DFT results

r2SCAN run on PdRuY2 in #123 finished: 4d-projected electron count per Y site in the occupied bands = 2.0, yttrium 4d band centre (filled states only, Fermi level at zero) = -2.24 eV, 4d-projected electron count per Ru site in the occupied bands = 7.5, ruthenium 4d band centre (filled states only, Fermi level at zero) = -1.80 eV, 4d-projected electron count per Pd site in the occupied bands = 9.3, palladium 4d band centre (filled states only, Fermi level at zero) = -3.36 eV